orthorhombic EuNi5P3 (space group No. 63); GGA-PBE; E_form: -0.8 eV/atom
orthorhombic BaGdCuTe3 (space group No. 63); r²SCAN; E_form: -1.5 eV/atom
triclinic MnSb2F12 (space group No. 2); r2SCAN+rVV10; E_form: -2.6 eV/atom
B2 TaRu (space group No. 221); GGA-PBEsol; total magnetic moment per atom: 0.0 μ_B/atom
trigonal MnCo4Ga (space group No. 156); r²SCAN; largest local moment: 3.31 Bohr magnetons; J_s: 1.67 T; abs((N_↑ − N_↓)/(N_↑ + N_↓)) at E_F: 59 %; E(lowest non-FM order) − E(FM): 108 meV per magnetic atom
hexagonal LiYZnBi2 (space group No. 194); r²SCAN; E_form: -0.5 eV/atom
cubic NiRhZnAl (space group No. 216); r²SCAN; modulus of rigidity: 45.6 GPa; Young's modulus E: 127 GPa
orthorhombic NaBO2 (sodium metaborate) (space group No. 62); r²SCAN; calculated band gap E_g: 5.0 eV
tetragonal NaLiCu2Te2 (space group No. 129); HSE; calculated minimum direct band gap: 1.86 eV; crystal density: 5.40 g cm⁻³; energy relative to competing phases: 9 meV/atom
monoclinic ZnCrF5 (space group No. 15); r2SCAN+U; calculated band gap E_g: 3.0 eV
CaEuH2Se (space group P3m1); r2SCAN+rVV10; E_form: -1.3 eV/atom
rhombohedral Ba4Cu3ReO12 (space group No. 166); r²SCAN; E_form: -1.9 eV/atom
LiBiO2 (space group Cc); r2SCAN+rVV10; crystal density: 7.39 g cm⁻³; energy relative to competing phases: 99 meV/atom; cohesive energy per atom: 4.01 eV/atom
Cs5AuSn4 (space group I-4); HSE; calculated band gap E_g: 1.1 eV
tetragonal Rb2LiAgCl6 (space group No. 139); HSEsol; total magnetic moment per atom: 0.0 μ_B/atom
CsMn2AsPo (space group P4/mmm); r2SCAN+rVV10; atomic volume: 30 Å³ per atom